HSE06 on r2SCAN geometries predicts that an In atom (neighbours O at 2.00, 2.05, 2.09 and 2.13 Å; nearest metal Zn at 3.16 Å; 3.96 Å from the defect) at interstitial H (charge +1; as a hydroxyl; nearest metals In at 2.6 Å, In at 2.7 Å, In at 2.8 Å, In at 2.9 Å and In at 3.1 Å) in In-Zn-O in the amorphous phase (In:Zn at. ratio 5:1) (remark: such values missed their lab check, which had only other elements; a learned potential made the glass) has a ¹¹⁵In NQCC (C_Q) of -273 MHz and an electric field gradient asymmetry parameter of 0.39.
HSE06 on r2SCAN geometries predicts that an In atom (bonded to 5 O; to 6 O without the defect; 2.94 Å from the defect) at an O vacancy holding one H (charge -1; as H on metal; the missing O was bonded to 2 In and 2 Ga; nearest metals Ga at 1.6 Å, Ga at 1.7 Å, In at 2.5 Å, In at 2.9 Å and In at 3.5 Å) in amorphous phase of In-Ga-Zn-O with 3:2:1 cation stoichiometry (remark: such values missed their lab check, which had only other elements; a learned potential made the glass; metals trap two of the electrons, and in HSE06 such forms are almost never as stable as charge +1; includes a lasting rearrangement of the glass; the sign means little, as η is near 1) has a ¹¹⁵In NQCC (C_Q) of -229 MHz.
HSE06 on r2SCAN geometries predicts that an In atom (bonded to 5 O; 2.97 Å from the defect) at an O vacancy holding one H (charge -1; as H on metal; the missing O was bonded to 3 In and 1 Ga; nearest metals In at 2.2 Å, In at 2.6 Å, Ga at 2.7 Å, In at 2.8 Å and In at 3.3 Å) in amorphous phase of In-Ga-Zn-O with 5:1:6 cation stoichiometry (remark: such values missed their lab check, which had only other elements; a learned potential made the glass; it may ionize in a larger cell; metals trap two of the electrons, and in HSE06 such forms are almost never as stable as charge +1) has a ¹¹⁵In NQCC (C_Q) of -237 MHz.
r²SCAN predicts that an In atom (bonded to 5 O; 3.31 Å from the defect) at an O vacancy (charge 0; the missing O was bonded to 2 In and 1 Ga; nearest metals In at 1.6 Å, Ga at 1.7 Å, In at 2.6 Å, In at 3.3 Å and In at 3.6 Å) in In-Ga-O in the amorphous phase (In:Ga at. ratio 2:1) (remark: such values missed their lab check, which had only other elements; a learned potential made the glass) has a ¹¹⁵In NQCC (C_Q) of 146 MHz and an electric field gradient asymmetry parameter of 0.85.
HSE06 on r2SCAN geometries predicts that an In atom (bonded to 6 O; 3.00 Å from the defect) at an O vacancy holding one H (charge -1; as H on metal; the missing O was bonded to 1 In and 2 Ga; nearest metals Ga at 1.6 Å, Ga at 1.6 Å, In at 2.3 Å, In at 3.4 Å and Ga at 3.6 Å) in In-Ga-O in the amorphous phase (In:Ga at. ratio 1:1) (remark: such values missed their lab check, which had only other elements; a learned potential made the glass; metals trap two of the electrons, and in HSE06 such forms are almost never as stable as charge +1) has a ¹¹⁵In NQCC (C_Q) of -248 MHz.
HSE06 on r2SCAN geometries predicts that an In atom (bonded to 6 O; 3.46 Å from the defect) at interstitial H (charge -1; as H on metal; nearest metals Ga at 1.6 Å, Ga at 1.9 Å, Zn at 3.1 Å, In at 3.1 Å and Ga at 3.4 Å) in amorphous In-Ga-Zn oxide (In:Ga:Zn = 2:1:2) (remark: such values missed their lab check, which had only other elements; a learned potential made the glass; usually not the lowest form at this charge; includes a lasting rearrangement of the glass) has a ¹¹⁵In NQCC (C_Q) of 86 MHz.
LAK on r2SCAN geometries predicts that an In atom (bonded to 5 O; 2.86 Å from the defect) at an O vacancy holding one H (charge +1; as H on metal; the missing O was bonded to 2 In, 1 Ga and 1 Zn; nearest metals Ga at 2.1 Å, In at 2.2 Å, Zn at 2.3 Å, In at 2.9 Å and Ga at 3.5 Å) in amorphous In-Ga-Zn oxide (In:Ga:Zn = 2:3:1) (remark: such values missed their lab check, which had only other elements; a learned potential made the glass) has a ¹¹⁵In NQCC (C_Q) of 190 MHz.
HSE06 on r2SCAN geometries gives an In atom (bonded to 5 O at 2.03 to 2.27 Å) in amorphous phase of In-Ga-Zn-O with 3:1:1 cation stoichiometry (defect-free, quenched sample 5) (remark: such values missed their lab check, which had only other elements; a learned potential made the glass) a ¹¹⁵In NQCC (C_Q) of -228 MHz.
LAK on r2SCAN geometries gives an In atom (bonded to 4 O and 1 H; to 4 O without the defect; 1.85 Å from the defect) at an O vacancy with one H 2.4 Å away (charge -1; as H on metal; the missing O was bonded to 2 Ga and 1 Zn; the metals nearest to the vacant site are Zn at 1.4 Å, Ga at 1.4 Å, Ga at 2.0 Å, Zn at 3.4 Å and Zn at 3.7 Å) in amorphous InGaZnO4 (cooled at 3 K/ps) (remark: such values missed their lab check, which had only other elements; a learned potential made the glass; it may ionize in a larger cell; metals trap two of the electrons, and in HSE06 such forms are almost never as stable as charge +1) a ¹¹⁵In NQCC (C_Q) of 302 MHz.
LAK on r2SCAN geometries gives an In atom (bonded to 5 O and 1 H; to 5 O without the defect; 2.07 Å from the defect) at an O vacancy with one H 2.5 Å away (charge -1; as H on metal; the missing O was bonded to 2 In and 1 Ga; the metals nearest to the vacant site are In at 1.4 Å, Ga at 1.6 Å, In at 2.2 Å, In at 3.2 Å and In at 3.5 Å) in amorphous phase of In-Ga-Zn-O with 10:1:1 cation stoichiometry (remark: such values missed their lab check, which had only other elements; a learned potential made the glass; metals trap two of the electrons, and in HSE06 such forms are almost never as stable as charge +1) a ¹¹⁵In NQCC (C_Q) of -201 MHz.
r²SCAN predicts that an In atom (bonded to 6 O at 2.15 to 2.30 Å) in In-Zn-O in the amorphous phase (In:Zn at. ratio 1:2) (defect-free, quenched sample 3) (remark: such values missed their lab check, which had only other elements; a learned potential made the glass) has a ¹¹⁵In NQCC (C_Q) of 113 MHz and an electric field gradient asymmetry parameter of 0.73.
HSE06 on r2SCAN geometries gives an In atom (neighbours O at 2.03, 2.09, 2.10, 2.20 and 2.27 Å; nearest metal Zn at 3.08 Å; 2.49 Å from the defect) at interstitial H (charge +1; as a hydroxyl; nearest metals In at 2.5 Å, In at 2.5 Å, In at 2.8 Å, In at 3.0 Å and In at 3.3 Å) in amorphous In-Ga-Zn oxide (In:Ga:Zn = 4:1:1) (remark: such values missed their lab check, which had only other elements; a learned potential made the glass) a ¹¹⁵In NQCC (C_Q) of -220 MHz and an electric field gradient asymmetry parameter of 0.56.